Computed values

At the r2SCAN+U+rVV10 level, FeGe2F6 (C2/c, #15) shows a ratio of bulk to shear moduli (K/G) of 1.76, a longitudinal speed of sound of 3.19 km/s, a transverse elastic wave velocity vt of 1.81 km/s, a Debye-averaged speed of sound of 2.01 km/s, a Debye characteristic temperature of 247 K and a minimum lattice contribution to the thermal conductivity of 0.64 W/m-K.
According to r2SCAN+rVV10, Rb2ZrBr8 (C2/m, #12) has an energy above the convex hull of 91 meV per atom, a cohesive energy of 3.20 eV per atom and a ρ_calc of 3.46 g/cm^3.
According to r2SCAN+rVV10, ZrCl (P-3m1, #164) has a position of the reflectivity dip of 700 nm and a R at the reflectance dip of 37 %.
According to r2SCAN, Mg16InAl12 (I-43m, #217) has an ε″ (interband, 3 eV) of 6.2 and an ε″ (interband, 5 eV) of 1.1.